| Crystal | System | Functional | Remark | Result |
|---|---|---|---|---|
| chlorinated rutile TiO2(110), with 2.6 terminal Cl and 2.6 bridging Cl per nm² | etch step *TiCl2 + HCl(g) → *TiCl2-Cl + H (on 1 O) (HCl splitting its H-Cl bond), at a site where one Ti atom starts bonded to O at 1.83, O at 1.84, O at 1.96, O at 2.01, Cl at 2.47, Cl at 2.50 Å, 1.15 nm² cell | ωB97M-V//r2SCAN+rVV10 | not checked against measurements; includes the strain of a crowded layer; other bonds change too; sensitive to the slab's thickness; the product isn't quite the equation's | product energy with respect to the separated reactants -0.22 eV |
| non-crystalline silicon oxycarbide containing 9 atom % C but no H (simulation cell Si42C10O64) | one HCl molecule, at the minimum-energy site of one simulation cell, centre 3.16 Å from the closest atom of the guest-free glass, closest contact H···O = 1.96 Å | rev-vdW-DF2 on r2SCAN+rVV10 geometries | not checked against measurements; the glass is a bond-switching model; for the intact gas, which may also react with the glass | solution energy (relative to the free gas, negative if bound) -0.41 eV |